InVO4-V, Mn dopant on a vanadium site, 1 in every 4 substituted / DFT (r2SCAN) / substitution energy E_sub: 3.85 eV